First-principles data

- beta-silicon nitride (P6_3/m), niobium dopant on a silicon site, 1 out of 18: r²SCAN+rVV10 net spin magnetisation per cell 1 μB, largest local spin magnetic moment μ_spin 0.684 μB
- KCr3O8 (P-1), neutral oxygen interstitial, simulation box of 36 atoms: SCAN+rVV10 net spin magnetisation per cell 9.001 μB, largest local spin magnetic moment μ_spin 2.686 μB
- Pb2AlTaO6 (R-3), neutral Ta-on-Pb antisite, 40-atom cell: DFT (r2SCAN) net spin magnetisation per cell 3 μB, largest local spin magnetic moment μ_spin 1.215 μB
- Sr2SiCN4 (C2/m), gallium dopant on a silicon site, 1 out of 4: MS2 net spin magnetisation per cell 1 μB, largest local spin magnetic moment μ_spin 0.339 μB
- RbAuS2O8 (P-1), neutral Cu interstitial, 36-atom cell: DFT-PBEsol net spin magnetisation per cell 1 μB, largest local spin magnetic moment μ_spin 0.403 μB
- MnBi2S4 (P-1), antimony dopant on a manganese site (site 2 of 2), 1 out of 4: r²SCAN+rVV10 (remark: not the ground state; doubtful: the moment doesn't fit the electron count, so bands are partly filled on this k-mesh) net spin magnetisation per cell 14.89 μB, largest local spin magnetic moment μ_spin 4.473 μB
- BaSrTl2I6 (R3), neutral barium-on-thallium antisite defect (site 2 of 2), simulation box of 30 atoms: WC net spin magnetisation per cell 0.999 μB, largest local spin magnetic moment μ_spin 0.102 μB
- chalcopyrite copper aluminum diselenide (I-42d), boron dopant on a copper site, 1 out of 8: DFT (r2SCAN) (remark: doubtful: the moment doesn't fit the electron count, so bands are partly filled on this k-mesh) net spin magnetisation per cell 0.667 μB, largest local spin magnetic moment μ_spin 0.183 μB
- wurtzite cadmium sulphide (P6_3mc), titanium dopant on a cadmium site, 25% Ti substitution: PBEsol+U (remark: doubtful: the cell isn't fully relaxed) net spin magnetisation per cell 1.959 μB, largest local spin magnetic moment μ_spin 1.504 μB
- LaNi2O4 (C2/c), Sr substituting for La, 1 in 4: r²SCAN+rVV10 net spin magnetisation per cell 5 μB, largest local spin magnetic moment μ_spin 0.710 μB
- 3C-SiC (F-43m), V substituting for Si, 6.25% V: DFT (r2SCAN) net spin magnetisation per cell 1 μB, largest local spin magnetic moment μ_spin 0.838 μB
- GaAl5N5P (R3), oxygen dopant on a nitrogen site (site 2 of 3), 1 out of 10: mBJ net spin magnetisation per cell 1 μB, largest local spin magnetic moment μ_spin 0.313 μB
- wurtzite-stannite MgCu2SiSe4, antimony dopant on a selenium site (site 1 of 3), 1 out of 16: r²SCAN+rVV10 net spin magnetisation per cell 0.929 μB, largest local spin magnetic moment μ_spin 0.156 μB
- aluminium chloride (AlCl3), zinc dopant on an aluminum site in a sheet, 1 out of 8: DFT (r2SCAN) net spin magnetisation per cell 1 μB, largest local spin magnetic moment μ_spin 0.094 μB
- In3Ga2Al2P7 (R3m), neutral phosphorus vacancy (site 5 of 7), simulation box of 42 atoms: vdW-DF2 (remark: doubtful) net spin magnetisation per cell 0.299 μB, largest local spin magnetic moment μ_spin 0.035 μB
- hexagonal Mn3Ge, cobalt dopant on a germanium site, 1 out of 6: hybrid DFT (HSE06) (remark: doubtful) net spin magnetisation per cell 69.05 μB